Computed values

At the r²SCAN level, a Ga atom (neighbours O at 1.83, 1.93, 1.93, 2.00 and 2.09 Å; nearest metal In at 3.06 Å; 4.19 Å from the defect) at interstitial H (charge 0; as H on metal; nearest metals Zn at 1.7 Å, Ga at 1.9 Å, In at 2.9 Å, Ga at 3.1 Å and In at 3.1 Å) in amorphous In-Ga-Zn oxide (In:Ga:Zn = 2:2:1) (remark: a learned potential made the glass; the structure isn't a minimum in HSE06; this form is never the stable one in HSE06) shows a local s spin magnetization inside the PAW sphere of -0.002 electrons, a p-electron spin moment of the atom within its PAW sphere of -0.001 electrons and a d component of the site-projected spin magnetisation (PAW sphere) of 0.001 electrons.

At the LAK on r²SCAN geometries level, an O atom (neighbours Ga at 1.80 Å (which has 4 O), Zn at 1.86 Å (4 O), In at 2.18 Å (6 O); 2.37 Å from the defect) at interstitial H (charge 0; as H on metal; nearest metals Zn at 1.9 Å, In at 2.7 Å, Ga at 2.9 Å, Ga at 3.2 Å and In at 3.2 Å) in amorphous InGaZnO4 (remark: a learned potential made the glass; the structure isn't a minimum in HSE06; this form is never the stable one in HSE06) shows a local s spin magnetization inside the PAW sphere of 0.005 electrons and a p-electron spin moment of the atom within its PAW sphere of 0.134 electrons.

According to HSE06 on r²SCAN geometries, an In atom (neighbours O at 2.10, 2.15, 2.17, 2.20, 2.21 and 2.21 Å; nearest metal Zn at 2.93 Å; 4.2 Å from the defect) at interstitial H (charge 0; as H on metal; nearest metals Zn at 1.7 Å, In at 2.6 Å, In at 2.7 Å, Zn at 3.0 Å and Ga at 3.0 Å) in In-Ga-Zn oxide (amorphous, 3:1:2 metal atomic ratio) (remark: a learned potential made the glass; the structure isn't a minimum in HSE06; this form is never the stable one in HSE06) has a local s spin magnetization inside the PAW sphere of 0.001 electrons, a p-electron spin moment of the atom within its PAW sphere of 0.002 electrons and a d component of the site-projected spin magnetisation (PAW sphere) of 0.001 electrons.

At the LAK on r²SCAN geometries level, a Ga atom (neighbours O at 1.89, 1.90 and 1.90 Å; H at 1.88 Å; nearest metal Zn at 3.00 Å; 1.66 Å from the defect) with the most spin in its sphere at an O vacancy holding one H (charge 0; as H on metal; the missing O was bonded to 2 Ga and 1 Zn; nearest metals Ga at 1.7 Å, Ga at 2.0 Å, Zn at 2.2 Å, Ga at 3.3 Å and Ga at 3.3 Å) in In-Ga-Zn oxide (amorphous, 1:4:1 metal atomic ratio) (remark: a learned potential made the glass; it may ionize in a larger cell; this form is never the stable one in HSE06) shows a local s spin magnetization inside the PAW sphere of 0.129 electrons, a p-electron spin moment of the atom within its PAW sphere of 0.073 electrons and a d component of the site-projected spin magnetisation (PAW sphere) of 0.003 electrons.

At the HSE06 on r²SCAN geometries level, a Zn atom (neighbours O at 1.86, 1.90 and 1.97 Å; nearest metal Ga at 2.83 Å; 2.01 Å from the defect) at an O vacancy (charge +1; the missing O was bonded to 1 In, 1 Ga and 1 Zn; nearest metals Ga at 1.7 Å, Zn at 2.0 Å, In at 2.1 Å, In at 3.3 Å and Zn at 3.4 Å) in amorphous In-Ga-Zn oxide (In:Ga:Zn = 2:1:2) (remark: a learned potential made the glass; the structure isn't a minimum in HSE06; this form is never the stable one in HSE06) shows a local s spin magnetization inside the PAW sphere of 0.006 electrons, a p-electron spin moment of the atom within its PAW sphere of 0.028 electrons and a d component of the site-projected spin magnetisation (PAW sphere) of 0.020 electrons.

According to r²SCAN, an O atom (neighbours Ga at 1.86 Å (which has 5 O), Zn at 1.89 Å (3 O), Zn at 1.99 Å (4 O), Zn at 2.40 Å (4 O); 2.38 Å from the defect) at an O vacancy holding two H (charge +1; as two H on metals; the missing O was bonded to 2 Ga and 2 Zn; nearest metals Ga at 2.0 Å, Zn at 2.0 Å, Zn at 2.3 Å, Ga at 2.4 Å and Ga at 3.3 Å) in amorphous Ga-Zn mixed oxide with a molar Ga-to-Zn ratio of 5:1 (remark: a learned potential made the glass; this form is never the stable one in HSE06) has a local s spin magnetization inside the PAW sphere of 0.005 electrons and a p-electron spin moment of the atom within its PAW sphere of 0.167 electrons.

At the LAK on r²SCAN geometries level, an O atom (neighbours Zn at 2.03 Å (which has 4 O), Ga at 2.14 Å (4 O), In at 2.20 Å (4 O), In at 2.26 Å (6 O); 2.7 Å from the defect) at an O vacancy (charge +1; the missing O was bonded to 2 In and 1 Ga; nearest metals Ga at 1.8 Å, In at 2.0 Å, In at 2.9 Å, In at 3.3 Å and Zn at 3.3 Å) in In-Ga-Zn oxide (amorphous, 3:1:1 metal atomic ratio) (remark: a learned potential made the glass; this form is never the stable one in HSE06) shows a local s spin magnetization inside the PAW sphere of 0.018 electrons and a p-electron spin moment of the atom within its PAW sphere of 0.109 electrons.

According to r²SCAN, an In atom (neighbours O at 2.12, 2.16, 2.19, 2.24, 2.25 and 2.27 Å; nearest metal Ga at 3.29 Å; 4.89 Å from the defect) at an O vacancy (charge +1; the missing O was bonded to 2 In and 2 Ga; nearest metals Ga at 1.8 Å, Ga at 2.2 Å, In at 2.5 Å, In at 2.6 Å and In at 3.6 Å) in amorphous In-Ga mixed oxide with a molar In-to-Ga ratio of 3:1 (remark: a learned potential made the glass; it may ionize in a larger cell; this form is never the stable one in HSE06) has a local s spin magnetization inside the PAW sphere of 0.004 electrons, a p-electron spin moment of the atom within its PAW sphere of 0.002 electrons and a d component of the site-projected spin magnetisation (PAW sphere) of 0.001 electrons.

According to LAK on r²SCAN geometries, an H atom (neighbours Ga at 1.55 Å (which has 3 O); nearest O at 2.74 and 2.85 Å) at an O vacancy holding one H (charge 0; as H on metal; the missing O was bonded to 2 Ga and 2 Zn; nearest metals Ga at 1.8 Å, Zn at 2.6 Å, Zn at 2.8 Å, Zn at 3.3 Å and Ga at 3.4 Å) in amorphous Ga-Zn mixed oxide with a molar Ga-to-Zn ratio of 1:2 (remark: a learned potential made the glass; this form is never the stable one in HSE06) has a local s spin magnetization inside the PAW sphere of 0.002 electrons.

At the LAK on r²SCAN geometries level, an O atom (neighbours Ga at 2.04 Å (which has 5 O), In at 2.16 Å (4 O), In at 2.17 Å (7 O), In at 2.32 Å (6 O); 2.62 Å from the defect) at an O vacancy (charge +1; the missing O was bonded to 3 In and 1 Zn; nearest metals In at 1.9 Å, Zn at 2.2 Å, In at 2.3 Å, In at 2.4 Å and Ga at 3.3 Å) in In-Ga-Zn oxide (amorphous, 2:1:1 metal atomic ratio) (remark: a learned potential made the glass; this form is never the stable one in HSE06) shows a local s spin magnetization inside the PAW sphere of 0.009 electrons and a p-electron spin moment of the atom within its PAW sphere of 0.094 electrons.

At the HSE06 on r²SCAN geometries level, a Zn atom (neighbours O at 1.89, 2.07 and 2.10 Å; nearest metal Ga at 2.79 Å; 1.72 Å from the defect) at an O vacancy (charge +1; the missing O was bonded to 1 Ga and 2 Zn; nearest metals Zn at 1.7 Å, Ga at 1.7 Å, Zn at 2.3 Å, Zn at 2.6 Å and Ga at 3.3 Å) in In-Ga-Zn oxide (amorphous, 1:3:6 metal atomic ratio) (remark: a learned potential made the glass; this form is never the stable one in HSE06) shows a local s spin magnetization inside the PAW sphere of 0.048 electrons, a p-electron spin moment of the atom within its PAW sphere of 0.045 electrons and a d component of the site-projected spin magnetisation (PAW sphere) of 0.009 electrons.

According to LAK on r²SCAN geometries, an H atom (neighbours Zn at 1.67 Å (which has 4 O), In at 2.19 Å (5 O); nearest O at 2.17 and 2.40 Å) with the most spin in its sphere at interstitial H (charge 0; as H on metal; nearest metals Zn at 1.7 Å, In at 2.2 Å, Zn at 2.4 Å, Zn at 2.6 Å and Zn at 3.2 Å) in In-Ga-Zn oxide (amorphous, 1:1:2 metal atomic ratio) (remark: a learned potential made the glass; the structure isn't a minimum in HSE06; this form is never the stable one in HSE06) has a local s spin magnetization inside the PAW sphere of 0.186 electrons.

According to HSE06 on r²SCAN geometries, an In atom (neighbours O at 2.03, 2.06, 2.10 and 2.13 Å; nearest metal Zn at 3.08 Å; 2.5 Å from the defect) at an O vacancy (charge +1; the missing O was bonded to 1 In, 1 Ga and 2 Zn; nearest metals Ga at 1.8 Å, Zn at 2.0 Å, In at 2.5 Å, Zn at 2.6 Å and Ga at 3.2 Å) in In-Ga-Zn oxide (amorphous, 1:1:4 metal atomic ratio) (remark: a learned potential made the glass; this form is never the stable one in HSE06) has a local s spin magnetization inside the PAW sphere of 0.002 electrons, a p-electron spin moment of the atom within its PAW sphere of 0.002 electrons and a d component of the site-projected spin magnetisation (PAW sphere) of 0.002 electrons.

At the LAK on r²SCAN geometries level, a Zn atom (neighbours O at 1.97, 2.02 and 2.03 Å; nearest metal Zn at 2.79 Å; 1.73 Å from the defect) with the most spin in its sphere at an O vacancy (charge +1; the missing O was bonded to 1 In and 2 Zn; nearest metals Zn at 1.7 Å, Zn at 2.0 Å, In at 2.4 Å, In at 3.4 Å and Zn at 3.6 Å) in amorphous In-Zn oxide (In:Zn = 1:1) (remark: a learned potential made the glass; the structure isn't a minimum in HSE06; it may ionize in a larger cell; this form is never the stable one in HSE06) shows a local s spin magnetization inside the PAW sphere of 0.088 electrons, a p-electron spin moment of the atom within its PAW sphere of 0.067 electrons and a d component of the site-projected spin magnetisation (PAW sphere) of -0.007 electrons.

At the HSE06 on r²SCAN geometries level, an H atom (neighbours Zn at 1.69 Å (which has 3 O), Zn at 1.76 Å (4 O); nearest O at 2.41 and 2.55 Å) at an O vacancy holding one H (charge 0; as H on metal; the missing O was bonded to 1 In and 2 Zn; nearest metals In at 1.7 Å, Zn at 2.2 Å, Zn at 2.5 Å, Zn at 2.6 Å and Zn at 3.1 Å) in amorphous In-Zn mixed oxide with a molar In-to-Zn ratio of 1:5 (remark: a learned potential made the glass; this form is never the stable one in HSE06) shows a local s spin magnetization inside the PAW sphere of 0.015 electrons.

According to HSE06 on r²SCAN geometries, an In atom (neighbours O at 2.04, 2.08, 2.10, 2.11 and 2.25 Å; nearest metal Zn at 3.11 Å; 5.04 Å from the defect) at an O vacancy (charge +1; the missing O was bonded to 1 In, 1 Ga and 1 Zn; nearest metals Ga at 1.9 Å, Zn at 2.4 Å, In at 2.5 Å, Zn at 2.9 Å and In at 3.5 Å) in In-Ga-Zn oxide (amorphous, 4:2:3 metal atomic ratio) (remark: a learned potential made the glass; it may ionize in a larger cell; this form is never the stable one in HSE06) has a local s spin magnetization inside the PAW sphere of 0.005 electrons, a p-electron spin moment of the atom within its PAW sphere of 0.002 electrons and a d component of the site-projected spin magnetisation (PAW sphere) of 0.001 electrons.